{"formula": "interstitial hydrogen in amorphous indium tungsten zinc oxide (In:W:Zn = 3:1:2)", "xc": "DD-PBE0", "remark": "a learned potential made the glass; not checked against measurements; single trapped electrons weren't searched, and may be lower in hybrids", "standard deviation across samples of the (+1/-1) charge transition level, using the most stable site for each charge state (hydride only for charge -1) [eV]": 0.15, "σ over samples of E(+1/-1), each charge state at its most stable site [eV]": 0.27}